{"compound": "Ta2AlC MAX phase", "space_group": "P63/mmc", "system": "In substituting for Ta, 1 in 16", "method": "r2SCAN+SOC", "density of states within about 0.4 eV of the Fermi energy [states/eV per atom]": 0.282}
{"compound": "Al2ZnNi5", "space_group": "Cmmm, No. 65", "system": "neutral Ni vacancy (V_Ni) (site 3 of 3), 32-atom cell", "method": "HSE06 hybrid DFT", "density of states within about 0.4 eV of the Fermi energy [states/eV per atom]": 0.232}
{"compound": "Cu3Ni8", "space_group": "C2/m, No. 12", "system": "(100)-oriented surface, 7.5 Å film", "method": "HSE06 hybrid DFT", "total magnetic moment per atom [μB per atom]": 0.6}
{"compound": "LaYCu2", "space_group": "P4/mmm", "system": "neutral Y vacancy, 32-atom cell", "method": "r2SCAN meta-GGA", "density of states within about 0.4 eV of the Fermi energy [states/eV per atom]": 0.782}
{"compound": "Fr2KCdF6", "space_group": "I4/m", "system": "O substituting for F (site 1 of 2), 1 in 18", "method": "r2SCAN+D3(BJ)-ATM", "remark": "doubtful: the average over energy may be far from the value at the Fermi level itself, and can even change the other way", "density of states within about 0.4 eV of the Fermi energy [states/eV per atom]": 0.610}
{"compound": "Zn3HgS3Te", "space_group": "P3m1, No. 156", "system": "(11-20)-oriented surface, 10.0 Å film", "method": "EV93", "conduction band minimum below the vacuum level [eV]": 3.5}
{"compound": "ZnO", "space_group": "R3m, No. 160", "method": "r2SCAN meta-GGA", "lattice parameter along the a axis [Å]": 3.226, "lattice parameter c [Å]": 31.42}
{"compound": "Zn5Cu6Ge", "space_group": "P2/m, No. 10", "system": "(001)-oriented surface, 19.1 Å film", "method": "DFT (PBEsol)", "surface energy γ [J/m2]": 1.3}
{"compound": "Sc3Zn4Al2", "space_group": "C2/m", "system": "(110) surface, 7.7 Å film", "method": "r2SCAN meta-GGA", "mean NN distance [Å]": 2.637, "film thickness (nucleus to nucleus) [Å]": 6.378, "closest atom–atom distance [Å]": 2.480}
{"compound": "rutile MgF2", "space_group": "P4_2/mnm, No. 136", "system": "O-on-F substitution (O_F), 12.5% O", "method": "r2SCAN meta-GGA", "total spin magnetic moment of the cell [Bohr magnetons]": 1, "largest single-site spin moment (m_max) [Bohr magnetons]": 0.808}
{"compound": "Au2Ni", "space_group": "C2/m, No. 12", "method": "HSE06 hybrid DFT", "calculated band gap [eV]": 0.0}
{"compound": "AlRu3IrTa3", "space_group": "I4mm, No. 107", "method": "r2SCAN meta-GGA", "average volume per atom [Å3/atom]": 15}
{"compound": "Cd2SSe", "space_group": "Pm, No. 6", "method": "HSE06 hybrid DFT", "calculated max. energy gap near EF [eV]": 1.664, "calculated energy gap between occupied and unoccupied states [eV]": 1.664}
{"compound": "Hf4S4Te3Se", "system": "two-dimensional structure", "method": "DFT (PBEsol)", "formation energy per atom [eV per atom]": -1.3}
{"compound": "Fe2GdB2", "space_group": "I4/mmm, No. 139", "system": "(100)-oriented surface, 7.2 Å film", "method": "HSE06 hybrid DFT", "WF [eV]": 4.2}
{"compound": "Ba3Mg4Au4", "space_group": "Immm", "method": "HSE06 hybrid DFT", "density of states within about 0.4 eV of the Fermi energy [states/eV per atom]": 0.473}